Simulation summary

Li4RhH4 (I4/m), Ni(Rh), 1-in-4 replacement by PET-OMat-S (machine-learned potential) => substitution energy E_sub 1.10 eV
CoNiZrTiO6 (R3) by CHGNet 0.3.0 (machine-learned potential) => bulk elastic modulus 117 GPa
TaMoC2 (P-6m2), (11-20) face, 4.4 Å thick layer by DFT (PBEsol) => surface energy 3.36 J m⁻²
fluorite-type lutetium dihydride (Fm-3m), (110) face, 8.8 Å thick layer by DFT-LDA => work function Φ 2.27 eV
LaSiGeTaO8 (I-4m2), (100) face, 10.4 Å thick layer by rSCAN (remark: doubtful: it includes the strain energy of another functional's geometry) => surface energy 0.72 J m⁻²
rutile vanadium dioxide (P42/mnm), Vac(O)^0, 24-atom cell, V-rich growth conditions by DFT (PBE) (remark: doubtful: it includes the strain energy of another functional's geometry) => formation energy E_f 0.25 eV
MgCuO2 (Pmn21) by DFT (PBE) => average DOS within approximately ±0.2 eV of the Fermi level 0.657 states/eV per atom, spin polarization near the Fermi level -49.90 %, largest local magnetic moment (spin contribution) 0.463 μ_B
rutile-type silica, (110) face, 8.8 Å thick layer by DFT-LDA => ionization potential (IP) 8.00 eV; vs expt.: SiO2 (amorphous): ionisation energy = 9.4 eV
ZrMoSe4 (P-6m2), neutral O interstitial, 24-atom cell by r²SCAN+rVV10 => average DOS within approximately ±0.4 eV of the Fermi level 0.104 states/eV per atom
Ga5AlN6 (Cm), Cu(i)^0, supercell size: 36 atoms by DFT (PBE) => calculated largest gap near EF 2.021 eV, calculated energy gap between occupied and unoccupied states 0.000 eV
Mn3Ir (P63/mmc) by PBE+rVV10L => average DOS within approximately ±0.2 eV of the Fermi level 1.113 states/eV per atom
ordered Sn0.75Si0.25 (Imm2) by GFN1-xTB (tight binding) => cell volume per atom 30.7 Å3/atom
ordered Cs2.5K0.5TeH (I4/mmm) by DFT (PBEsol) (remark: doubtful: the cell and its end members may not have kept one structure) => formation energy referenced to the Pm-3m phases of K3TeH and Cs3TeH 10.08 meV per atom
ordered Hg0.5Cd0.5Se0.5Te0.5 (Pmm2), V(Se)^0, relative to the pure elements, supercell of 32 atoms by PET-OMAD-S (machine-learned potential) => formation energy E_f 1.68 eV
ordered Ba0.5Ca0.5SnO3 (Fm-3m) by DFT (PBEsol) => ρ_calc 6.261 g/cm^3, mean distance to the closest neighbouring atom 2.207 Å, lattice parameter along the a axis 8.153 Å, average bond length from Ba to its 12 closest atoms 2.882 Å, average bond length from Ca to its 12 closest atoms 2.882 Å
Tl3Br2I (P-6m2), O(i)^0, supercell size: 24 atoms by HSE06@PBE => calculated largest gap near EF 2.630 eV, calculated energy gap between occupied and unoccupied states 2.630 eV
GaAlO3 (Cm), V(O)^0 (next to 3 Al), supercell size: 30 atoms by DFT (PBEsol) => average outward relaxation of the first-neighbor shell around the defect -0.019 Å, largest host-atom relaxation distance 0.190 Å
ordered Al0.4In0.2Ga0.4P0.6As0.4 (Cm) by DFT (PBE) (remark: doubtful) => hole eff. mass (directional harmonic avg.) 0.213 m0
AlGaZnO4 (R3m) by HSE06 hybrid DFT => calculated largest gap near EF 3.534 eV, calculated energy gap between occupied and unoccupied states 3.534 eV
ordered NaSbTe1.5Se0.5 (Pm) by MACE-MPA-0+D3(BJ) (machine-learned potential) => polycrystalline shear wave velocity 1.830 km/s, Debye temperature from elastic constants 197.7 K
ordered AlAs0.5Sb0.5 (P-4m2), Ge(As), 1-in-8 replacement by DFT (PBEsol) => substitution energy E_sub 1.37 eV
WSSe (R3m), 2D form, 4-layer-thick film by DFT-LDA (remark: doubtful) => ionization potential (IP) 5.83 eV
CoNiCu (I4mm), (110) surface, 8.8 Å film by DFT (PBE) => surface energy 2.03 J m⁻²
KBr (Pm-3m), neutral H interstitial, 32-atom cell by r2SCAN meta-GGA => largest host-atom relaxation distance 0.261 Å